First-principles data

[DFT (PBEsol)] SrZnSn₂ (P2₁/m), (0 1 0) slab, film 4.5 angstroms in thickness: calculated energy band gap = 0.00 eV
[optB86b-vdW] HfZr₂AuN (P4/mmm): calculated energy band gap = 0.00 eV
[DFT (PBEsol)] Ta₈Pd (I4/mmm), (1 0 0) slab, film 19.3 angstroms in thickness: calculated energy band gap = 0.00 eV
[HSE06 hybrid DFT] CuAl3 (R-3m), (11-20) surface, 5.6 Å film: calculated energy band gap = 0.00 eV
[HSE06 hybrid DFT] SrMg₂As₂ (P3̄m1), (101̄1) slab, film 10.1 angstroms in thickness: calculated energy band gap = 2.11 eV
[DFT-LDA] In₂ZrBr₆ (R3̄): calculated energy band gap = 2.06 eV
[HSE06 hybrid DFT] BiGaSe₃ (P2₁/m): calculated energy band gap = 1.05 eV
[r²SCAN+SOC] LaPtPdIn (P6₃mc), (101̄0) slab, film 4.0 angstroms in thickness: calculated energy band gap = 0.00 eV
[DD-r²SCANH] Rb3KNa2Li2Te4 (Fmm2): calculated energy band gap = 3.80 eV
[HSE06 hybrid DFT] La2Au6Al (P-3m1), (11-20) surface, 12.5 Å film: calculated energy band gap = 0.00 eV
[rVV10] CuSe₂Cl (P2₁/c), two-dimensional (2D) nanosheet, layer count 3: calculated energy band gap = 0.52 eV [experimental value: bulk CuSe2Cl (P21/c): optical gap 1.6 eV (single crystal, 298 K, spectral reflectance)]
[HSE06 hybrid DFT] Hg2Zn8S2Te3Se5 (C2): calculated energy band gap = 1.49 eV